gas-phase reaction SbH2(NHMe) → SbH3 + HN=CH2 by r²SCAN-D4//PBE0-D3(BJ) (remark: not checked against measurements) → one-step activation enthalpy at 298 K 282.9 kJ mol⁻¹
BiSbTe<sub>3</sub> (P2/m), Zr<sub>Bi</sub> center, ordered phase of the alloy, optimal growth conditions for incorporation, chemical potentials of -2.74 eV (Zr) and -0.34 eV (Bi) relative to their elemental references by r²SCAN+rVV10 with HSE06 band edges (remark: an unsure finite-size correction; not checked against measurements) → E<sub>form</sub> at the VBM (q = +1) 0.14 eV, formation energy (E<sub>F</sub> = E<sub>g</sub>/2) 0.45 eV
cyclo[C(CH<sub>2</sub>CH<sub>3</sub>)(SiH<sub>2</sub>)CHCHCHCH]* → EtCp* + SiH<sub>2</sub>* on Si-terminated NiSi<sub>2</sub>(111) by harmonic transition-state theory on optB88-vdW//rev-vdW-DF2 (remark: the same calculation in rev-vdW-DF2 missed its lab check on barriers) → log10 of the forward rate constant in s⁻¹ at 200 °C 2.2, log10 of the forward rate constant in s⁻¹ at 300 °C 4.1, log10 of the forward rate constant in s⁻¹ at 400 °C 5.4, base-10 logarithm of the per-site reverse rate constant in s⁻¹ at 300 °C and unit coverages 1.6
In-doped polar orthorhombic ZrO<sub>2</sub> (Pca2₁) with In on 6.25% of cation sites and charge-compensating vacancies on 1.56% of O sites, unstressed, one Zr<sub>30</sub>In<sub>2</sub>O<sub>63</sub> SQS, uniform polarization inversion, SA-type oxygen displacement across the cation planes, Pbcm structure on the path by LDA (remark: the same calculation in r2SCAN+rVV10 missed its lab check; real films switch at far lower fields) → intrinsic E<sub>c</sub> from the steepest slope of the path (forward) 17.2 MV/cm, intrinsic coercive field for backward switching, from the steepest slope of the energy path 15.0 MV/cm
oxygen atom at a regular site near the amorphous HfO<sub>2</sub>/amorphous In<sub>3</sub>GaZn<sub>2</sub>O<sub>8</sub> interface, 2.8 Å into the amorphous In3GaZn2O8 from interface 2, total charge +1, reaction: O-H → H on another O, sought towards the channel's middle by r²SCAN (remark: one path at one site in one model; an end point may not be fully relaxed; the start is hardly a minimum; not checked against measurements) → energy barrier from the initial state to the transition state 0.01 eV
titanium tantalum nitride TiTaN<sub>2</sub> (I4<sub>1</sub>/amd), lithium diffusing interstitially, ordered phase of the alloy by RPBE on r²SCAN geometries (remark: not checked against measurements) → migration barrier in all three dimensions 1.16 eV, highest saddle-point energy along the Li diffusion path relative to bulk Li 4.95 eV
rutile TiO<sub>2</sub>, (001) film biaxially strained by -3%, space group P42/mnm, indexed on the ideal rutile cell with a ≤ b by LDA (remark: the same calculation in r2SCAN+rVV10 missed its lab check; r2SCAN+rVV10 missed a lab check of how strain shifts anatase's soft mode; undoped rutile TiO2 comes out much too soft) → frequency of the soft mode polarized along a 150 cm-1, b-axis soft-mode frequency 150 cm-1, soft TO mode frequency for E ∥ c 160 cm-1, proportion of the ionic dielectric response along a arising from the soft phonon 0.94, proportion of the ionic dielectric response along b arising from the soft phonon 0.94, soft-mode fraction of the ionic dielectric tensor component ε<sub>ion</sub>,cc 1
the gas-phase dissociation IrFCl → IrF + Cl by PBE0-D3(BJ)//ωB97X-D3(BJ) (remark: not checked against measurements; includes a large, rough spin-orbit shift) → bond strength (BDE, 0 K) 4.15 eV
clean TiN(100), ordered monolayer of the thiol C11H24OS (R-SH → RS* + ½ H2, R = 11-hydroxyundecyl), packing density 3.2 molecules/nm², 2 per supercell by BEEF-vdW on rev-vdW-DF2 geometries (remark: this kind of calculation missed its lab check; such changes were mostly too negative) → coating-induced work function change 1.12 eV
clean Si(001)-2×1 with one Sn atom just underneath the site, reaction PH3(g) → PH2* + H* (dissociative adsorption) at the two atoms of one dimer (bare Si and bare Si), 2.36 nm² surface cell by r²SCAN+rVV10 (remark: not checked against measurements) → E<sub>rxn</sub> (product vs. separated reactants) -2.35 eV
decomposition CH<sub>3</sub>N(CH<sub>2</sub>)CHCHN(CH<sub>3</sub>)CH<sub>3</sub>* → CH<sub>3</sub>N(CH<sub>2</sub>)CHCHN(CH<sub>2</sub>)CH<sub>3</sub>* + H* over Ni-terminated δ-Ni<sub>2</sub>Si(100), indexed with b < a < c by RPBE//rev-vdW-DF2 (remark: not checked against measurements) → reaction energy at infinite separation of the adsorbed species 0.22 eV
methylated amorphous SiO<sub>2</sub> as a model for SiOCH, with 2.8 Si–CH<sub>3</sub> nm⁻² and 1.4 OH nm⁻², RuO4 adsorbed on a full inhibitor layer of (dimethylamino)trimethylsilane (bound by SiMe3(NMe2) + H* → SiC3H9* + C2H7N; 0.7 per nm²), surface cell area 1.45 nm², p = 10 Pa by transition-state theory on rev-vdW-DF2//r²SCAN+rVV10 (remark: not checked against measurements; one patch of a glass that a learned potential made; the slab may have a lower form; with estimated vibrations) → lg θ<sub>eq</sub> for molecular adsorption at 250 °C, with no reactions considered -7.7
3R-MoS2 (R3m), Ge on S's site, on the 3a site with 3 Mo neighbours at a mean 2.40 Å, with the pure elements as reservoirs by rev-vdW-DF2 with HSE06 band edges (remark: not checked against measurements) → formation energy (E<sub>F</sub> = E<sub>g</sub>/2) 2.65 eV, stable charge state q at midgap E<sub>F</sub> -1 e
gas-phase electron-impact dissociative ionization e + ZrCl<sub>4</sub>(CO) → ZrCl<sub>4</sub>⁺ + CO + 2e by ωB97M-V//ωB97X-D3(BJ) (remark: not checked against measurements) → thermochemical onset at 0 K 11.52 eV
titanium monocarbide (Fm-3m), ruthenium diffusing by the vacancy mechanism, on the Ti sublattice, in a pair with one Ti vacancy by RPBE on r²SCAN geometries (remark: the same calculation in r2SCAN missed its lab check; an upper bound; a lower path may be missing) → diffusion activation energy at constant vacancy concentration 4.39 eV
N_O in a-In<sub>2</sub>O<sub>3</sub>, on a fourfold-coordinated O site with In neighbors at 2.10, 2.18, 2.21 and 2.22 Å in the defect-free host by HSE06 (remark: a learned potential made the glass; not checked against measurements, and a related check on crystals missed; a single hole may be bound too weakly; one site in one model) → effective correlation energy U -0.54 eV
wurtzite AlN alloyed with Mg and Ti at 16.7% and 16.7% of the cation sites, respectively, (0001) film, biaxial strain ε = +1%, one quasi-random cation arrangement in an Al<sub>32</sub>Mg<sub>8</sub>Ti<sub>8</sub>N<sub>48</sub> cell by r²SCAN+rVV10 → density 3.290 g/cm^3, effective polar phonon frequency (⊥ c) 615 cm-1, ω<sub>eff</sub>,∥ of the polar phonons (∥ c) 531 cm-1
isolated neutral N–Ca diatomic system, lowest state identified, atoms colliding head-on, vs. initial relative kinetic energy by scalar-relativistic r²SCAN (remark: not checked against measurements) → internuclear separation at closest approach for E = 1 eV 1.432 Å, internuclear separation at closest approach for E = 3 eV 1.333 Å, internuclear separation at closest approach for E = 10 eV 1.145 Å, internuclear separation at closest approach for E = 30 eV 0.947 Å, internuclear separation at closest approach for E = 100 eV 0.736 Å, internuclear separation at closest approach for E = 1000 eV 0.3381 Å
trinickel aluminide (Pm-3m), fluorine diffusing interstitially by RPBE + harmonic transition-state theory on rescaled r²SCAN geometries and vibrations (remark: not checked against measurements; run without spin, though r2SCAN would give the crystal moments; most of the impurity would be trapped at vacancies, so a measured diffusivity would be lower) → log10 diffusivity (m²/s, T = 100 °C) -11.3, log10 diffusivity (m²/s, T = 400 °C) -9.2, log10 diffusivity (m²/s, T = 800 °C) -8.2, diffusion E<sub>a</sub> (local Arrhenius slope, 400 °C) 0.35 eV, log₁₀ of the diffusivity prefactor in m²/s at 400 °C -6.5
bare Cu(111) surface, reaction HfCl4 → HfCl3* + Cl* at a full inhibitor layer of benzotriazole (bound by benzotriazole → C6H4N3* + ½ H2; 4.7 per nm²), 1.48 nm² supercell by r²SCAN+rVV10 (remark: not checked against measurements) → ΔE<sub>rxn</sub> (separated reactants → adsorbed products) 1.83 eV
the reaction CH3C(CH2)NH2* → CH2C(CH2)NH2* + H* on Mo/N-terminated β-Mo2N(001) by optB88-vdW//rev-vdW-DF2 (remark: not checked against measurements; the program warned about an electronic state) → reaction energy at infinite separation of the adsorbed species -0.33 eV
reaction NSi<sub>2</sub>H<sub>6</sub>(g) + e⁻ → SiH<sub>3</sub>N(g) + SiH<sub>3</sub>⁻(g), parent molecule: disilylaminyl radical by r²SCAN-D4//ωB97X-D3(BJ) (remark: not checked against measurements) → thermochemical onset at 0 K 2.67 eV
isolated neutral Ni–Y diatomic system, lowest electronic state found, relative to the separated-atom limit by scalar-relativistic Hartree-Fock (remark: not checked against measurements) → interatomic potential energy U(r) at r = 2 Å 3.411 eV
V_O defect in amorphous In-Ga-Zn oxide, In/Ga/Zn = 10/1/1, N = 177 atoms, sample 1 by HSE06 + transition-state theory with r²SCAN prefactors (remark: a learned potential made the glass; not checked against measurements) → log10 of the defect diffusion coefficient in cm²/s for charge state +2 at 100 °C -18.9, log10 of the defect diffusion coefficient in cm²/s for charge state +2 at 200 °C -15.1, log10 of the defect diffusion coefficient in cm²/s for charge state +2 at 300 °C -12.6, log10 of the defect diffusion coefficient in cm²/s for charge state +2 at 400 °C -10.9